Simulation summary

r2SCAN shifted to the HSE06 gap gives InClF2 [P42/mnm] a direct-transition absorption onset at α = 1 × 10⁴ cm⁻¹ of 4.81 eV, a calculated energy difference ΔE (absorption onset minus band gap) of 0.52 eV, a direct-transition absorption onset at α = 10 × 10⁴ cm⁻¹ of 6.39 eV, an α at 589 nm (direct transitions only) of 0.00 per μm and a limiting efficiency of a 0.5-micrometre-thick solar cell based on the direct absorption spectrum of 0.0 %.
r2SCAN gives Mo3IrB3 [Cmcm] a Mo 4d PDOS at EF (states/eV/Mo atom) of 0.85, an Ir 5d PDOS at EF (states/eV/Ir atom) of 0.63 and a B 2p PDOS at EF (states/eV/B atom) of 0.094.